Formula	Symmetry	System	Functional	Remark	Result
gallium zinc oxide (amorphous, 5 Ga per 1 Zn)	-	O atom (bonded to 2 Ga; 3.97 Å from the defect) at an O vacancy (charge 0; the missing O was bonded to 3 Ga; nearest metals Ga at 1.5 Å, Ga at 1.6 Å, Ga at 2.8 Å, Ga at 3.1 Å and Ga at 3.7 Å)	DFT-r2SCAN	such values missed their lab check; a learned potential made the glass	C_Q (e²qQ/h) of ¹⁷O 5.62 MHz; electric-field-gradient (EFG) asymmetry η 0.69
CaSi	Cmcm	Ca vacancy defect neighboring the C interstitial (v(Ca)–Cᵢ)	PBEsol + defect scattering theory	not checked against measurements; only metastable, as the same atoms are lower as a pair	average residual resistivity per at.% over crystal directions, dilute limit 55.0 μΩ cm per at.%
bilayer of ZrSSe (S-Zr-Se from the bottom) midway between AbC AcB and AbC BaC stacking	-	sites lettered from the bottom, anions in capitals	optB86b-vdW	not checked against measurements; sensitive to the choice of valence shells	relative stacking energy (AbC AcB set to zero) 10.45 meV per unit cell; spacing of the atomic planes bounding the van der Waals gap 3.126 Å
hydroxylated monoclinic HfO2(-111), with 2.3 terminal OH and 2.3 bridging OH per nm²	-	ordered monolayer of the silanetriol C18H40O3Si (O-H* + R-Si(OH)3 → O-Si(OH)2R* + H2O, R = octadecyl)	r²SCAN+rVV10 on rev-vdW-DF2 geometries	not checked against measurements; the silanes aren't cross-linked; a small difference, which magnifies errors; at one density or more, protons moved, so the layer isn't quite the equation's product; at one density or more, includes a rearrangement of the surface	energy change per molecule added on taking the packing density from 2.29 to 4.58 per nm² (negative if energy is released) -1.9 eV